crystal & symmetry & system & functional & remark & isotropic ⁶⁷Zn hyperfine coupling a [MHz] & axial ⁶⁷Zn hyperfine coupling b (A∥ = a + 2b) [MHz] \\
\hline
wurtzite ZnO & P6$_{3}$mc & Si$_\text{Zn}$-Cu$_\text{Zn}$ complex, charge +2, spin 1/2, about C1 symmetry, nucleus: Zn with 4 O at 1.96 to 2.00 Å, 3.18 Å from the atom with the most spin & PBEsol on HSE06 geometries & the isotropic part lacks core polarization & 0.97 & 1.59 \\